At the DFT (r2SCAN) level, orthorhombic ordered MgMo0.75W0.25N2 (#44) shows an electron effective mass of 0.61 m₀.
At the GAM level, cubic cesium manganese triiodide (#221) shows an electron effective mass of 0.24 m₀.
According to rVV10, triclinic C6H16O14 (#2) (under 4 GPa pressure) has an electron effective mass of 0.67 m₀.
At the DFT-PBEsol level, trigonal ordered Hg0.375Cd0.625S0.875Se0.125 (#156) (constrained to the Hg3Zn5S7Se lattice) shows an electron effective mass of 0.06 m₀.
According to BLYP, tetragonal Ba4PbO5 (#87) (remark: doubtful) has an electron effective mass of 0.62 m₀.
At the rev-vdW-DF2 level, orthorhombic GeAsSe (#52) (+0.75% isotropic strain within the (001) plane) shows an electron effective mass of 0.31 m₀.
According to hybrid DFT (HSE06), cubic LuOH (#216) has an electron effective mass of 0.56 m₀.
According to HISS, C7H4Cl2O (P21) (-3% biaxial strain in the (001) plane) has an electron effective mass of 3.21 m₀.
At the DFT-PBEsol level, tetragonal ordered BaZr0.75Ti0.25O3 (#123) (under 8 GPa pressure) shows an electron effective mass of 0.67 m₀.
At the DFT (LDA) level, monoclinic ordered Hf0.8Zr0.2S2 (#12) (under +3% shear between [010] and [001]) (remark: doubtful) shows an electron effective mass of 0.53 m₀.
According to LDA+SOC, cubic dilithium selenide (#224) has an electron effective mass of 0.35 m₀.
At the DFT-PBEsol level, BeO (P42/mnm) (+3% biaxial strain in the (100) plane, other dimensions held) shows an electron effective mass of 0.54 m₀.
At the DFT-PBEsol level, H8N2ClF (F-43m) (at 2.5 GPa) shows an electron effective mass of 0.43 m₀.
According to DFT (r2SCAN), orthorhombic thallium lead trichloride (#62) (remark: doubtful) has an electron effective mass of 0.51 m₀.
At the DFT (LDA) level, monoclinic SnPt2Se6 (#12) (-0.5% uniaxial deformation along [010]) shows an electron effective mass of 0.37 m₀.
At the rVV10 level, monoclinic C6H3F3 (#15) (under 4.5 GPa pressure) shows an electron effective mass of 2.66 m₀.
According to DFT-PBEsol, LuTaO4 (Cmc21) (+2% uniaxial strain along [001]) has an electron effective mass of 1.65 m₀.
At the hybrid DFT (HSE06) level, triclinic ordered RbTe0.5Se0.5S2 (#1) (-2.4% uniaxial deformation along [001]) shows an electron effective mass of 0.92 m₀.
According to DFT (r2SCAN), trigonal SrCa2Te3 (#164) has an electron effective mass of 0.36 m₀.
According to SOGGA11, HfZrTiPtS8 (P2/m) has an electron effective mass of 0.59 m₀.
At the DFT-PBEsol level, TlBiCl6 (R-3m) shows an electron effective mass of 0.47 m₀.
At the AK13 level, C6H6N2O4Se (Cc) (remark: doubtful) shows an electron effective mass of 7.91 m₀.
At the DFT (r2SCAN) level, rhombohedral Pb3SnMgTe5 (#160) (ε = -3% along [11-20], all other strain components zero) shows an electron effective mass of 0.16 m₀.
According to hybrid DFT (HSE06), monoclinic Lu2ZnPtO6 (#12) (remark: doubtful: two programs disagree under PBEsol) has an electron effective mass of 1.51 m₀.